[LAK on r2SCAN geometries] amorphous InGaZnO_x (In/Ga/Zn molar ratio 2/1/1), O atom (bonded to 3 In and 1 Ga; 3.42 Å from the defect) at an O vacancy (charge 0; the missing O was bonded to 3 In; nearest metals In at 1.7 Å, In at 1.9 Å, In at 2.3 Å, In at 3.1 Å and Ga at 3.3 Å) (remark: such values missed their lab check; a learned potential made the glass): C_Q (e²qQ/h) of ¹⁷O = -1.46 MHz
[HSE06 on r2SCAN geometries] amorphous InGaZnO_x (In/Ga/Zn molar ratio 2/1/2), O atom (bonded to 1 In, 1 Ga and 2 Zn; 2.79 Å from the defect) at an O vacancy holding one H (charge +1; as H on metal; the missing O was bonded to 1 In, 1 Ga and 1 Zn; nearest metals Ga at 1.8 Å, Zn at 1.9 Å, In at 2.2 Å, In at 3.5 Å and Ga at 3.5 Å) (remark: such values missed their lab check; a learned potential made the glass): C_Q (e²qQ/h) of ¹⁷O = 3.45 MHz
[LAK on r2SCAN geometries] amorphous In-Ga-Zn oxide (In:Ga:Zn = 1:1:4), O atom (bonded to 4 Zn; 2.73 Å from the defect) at an O vacancy holding one H (charge +1; as H on metal; the missing O was bonded to 4 Zn; nearest metals Zn at 1.9 Å, Zn at 2.1 Å, Zn at 2.4 Å, Zn at 2.8 Å and Zn at 2.9 Å) (remark: such values missed their lab check; a learned potential made the glass): C_Q (e²qQ/h) of ¹⁷O = -3.29 MHz
[r2SCAN meta-GGA] amorphous In-Ga-Zn oxide (In:Ga:Zn = 1:3:2), O atom (bonded to 2 Ga and 2 Zn; 3.20 Å from the defect) at an O vacancy holding one H (charge +1; as H on metal; the missing O was bonded to 3 Ga and 1 Zn; nearest metals Ga at 1.8 Å, Ga at 2.2 Å, Ga at 2.3 Å, Zn at 2.3 Å and Ga at 2.9 Å) (remark: such values missed their lab check; a learned potential made the glass): C_Q (e²qQ/h) of ¹⁷O = -2.00 MHz, quadrupole asymmetry parameter η = 0.47
[r2SCAN with semicore states] amorphous In-Ga-Zn oxide (In:Ga:Zn = 2:1:3), O atom (bonded to 3 In and 1 Zn at 2.07 to 2.37 Å), defect-free, quenched sample 2 (remark: such values missed their lab check; a learned potential made the glass): C_Q (e²qQ/h) of ¹⁷O = 2.79 MHz
[LAK on r2SCAN geometries] amorphous InGaZnO_x (In/Ga/Zn molar ratio 10/1/1), O atom (of a hydroxyl; neighbours Zn at 1.98 Å (which has 5 O), Zn at 2.11 Å (4 O), In at 2.28 Å (5 O); H at 0.994 Å; 0.99 Å from the defect) at an O vacancy holding two H (charge +2; as one H on metal and a hydroxyl; the missing O was bonded to 2 In, 1 Ga and 1 Zn; nearest metals In at 2.1 Å, Zn at 2.2 Å, In at 2.2 Å, Ga at 2.4 Å and Ga at 3.7 Å) (remark: such values missed their lab check; a learned potential made the glass): C_Q (e²qQ/h) of ¹⁷O = -5.29 MHz, quadrupole asymmetry parameter η = 0.68
[r2SCAN with semicore states] amorphous phase of InGaZnO4 (270 K/ps quench), O atom (bonded to 1 In, 1 Ga and 2 Zn at 1.85 to 2.41 Å), no defects, quench #8 (remark: such values missed their lab check; a learned potential made the glass): C_Q (e²qQ/h) of ¹⁷O = -2.48 MHz
[r2SCAN meta-GGA] amorphous In-Ga-Zn oxide (In:Ga:Zn = 5:1:3), O atom (bonded to 2 In and 2 Zn; 2.77 Å from the defect) at an O vacancy holding one H (charge -1; as H on metal; the missing O was bonded to 3 In and 1 Zn; nearest metals In at 1.7 Å, Zn at 2.1 Å, In at 2.5 Å, In at 2.6 Å and In at 3.4 Å) (remark: such values missed their lab check; a learned potential made the glass; it may ionize in a larger cell; metals trap two of the electrons, and in HSE06 such forms are almost never as stable as charge +1): C_Q (e²qQ/h) of ¹⁷O = -3.55 MHz, quadrupole asymmetry parameter η = 0.72
[r2SCAN meta-GGA] amorphous InGaZnO_x (In/Ga/Zn molar ratio 4/2/3), O atom (neighbours Zn at 1.93 Å (which has 4 O), Zn at 1.99 Å (4 O), Zn at 2.00 Å (4 O), In at 2.14 Å (5 O); 2.71 Å from the defect) at interstitial H (charge -1; as H on metal; nearest metals Zn at 1.8 Å, In at 1.9 Å, Zn at 3.0 Å, Zn at 3.1 Å and In at 3.2 Å) (remark: such values missed their lab check; a learned potential made the glass; usually not the lowest form at this charge): C_Q (e²qQ/h) of ¹⁷O = 1.70 MHz, quadrupole asymmetry parameter η = 0.65
[LAK on r2SCAN geometries] amorphous InGaZnO_x (In/Ga/Zn molar ratio 3/1/1), O atom (bonded to 2 In and 2 Zn; 2.76 Å from the defect) at interstitial H (charge -1; as a hydroxyl; nearest metals In at 2.5 Å, Zn at 2.7 Å, In at 2.7 Å, In at 2.8 Å and Zn at 3.1 Å) (remark: such values missed their lab check; a learned potential made the glass; it may ionize in a larger cell; metals trap two of the electrons, and in HSE06 such forms are almost never as stable as charge +1): C_Q (e²qQ/h) of ¹⁷O = 1.80 MHz
[HSE06 on r2SCAN geometries] amorphous indium zinc oxide with an atomic In:Zn ratio of 1:3, O atom (bonded to 2 In and 2 Zn; 3.09 Å from the defect) at interstitial H (charge -1; as H on metal; nearest metals Zn at 1.7 Å, Zn at 1.8 Å, In at 2.7 Å, Zn at 2.7 Å and Zn at 2.9 Å) (remark: such values missed their lab check; a learned potential made the glass; usually not the lowest form at this charge): C_Q (e²qQ/h) of ¹⁷O = -1.36 MHz
[LAK on r2SCAN geometries] amorphous In-Ga-Zn oxide (In:Ga:Zn = 3:1:2), O atom (bonded to 4 In; 3.24 Å from the defect) at interstitial H (charge +1; as a hydroxyl; nearest metals In at 2.6 Å, In at 2.6 Å, In at 2.7 Å, In at 3.1 Å and In at 3.3 Å) (remark: such values missed their lab check; a learned potential made the glass): C_Q (e²qQ/h) of ¹⁷O = 1.62 MHz